| Crystal | Space group | System | Functional | Result |
|---|---|---|---|---|
| GeSi | P3m1 | Sb$_\text{Ge}$ defect (site 1 of 3), 1/12 substitution | DFT (r2SCAN) | lattice constant a 3.958 Å; lattice constant c 9.622 Å; mean distance from the doped site to its 4 nearest neighbours 2.600 Å; change in volume per atom 1.984 % |
| CaHfPd6 | P4/mmm | - | DFT (r2SCAN) | density of states within about 0.4 eV of the Fermi level 0.519 states/eV per atom |